Simulation summary

Compound & System & Method & Remark & IP (average of both sides) [eV] & EA (average of both surfaces) [eV] & Calculated band gap (counting any surface states) [eV] \\
\hline
free-standing ZrO$_2$ slab (parent phase: polar orthorhombic Pca21, orientation: (010), cation layers: 8) & P ∥ c, 2 H$_2$O(ads) per face, 27 Å² cell & HSE06 on r2SCAN+rVV10 geometries & not checked against measurements; sensitive to the arrangement of H; the k-mesh can miss a band edge & 8.00 & 2.42 & 5.57 \\
a free-standing (110) film of 8 cation layers cut from polar orthorhombic (Pca21) HfO2 & polar axis c, with 3 × (O replaced by 2 F) on each face per 36 Å² cell & one-shot HSE06 on r2SCAN+rVV10 orbitals and geometries & not checked against measurements; it may have no barrier to the lower form; only metastable; the k-mesh can miss a band edge & 10.73 & 4.44 & 6.29 \\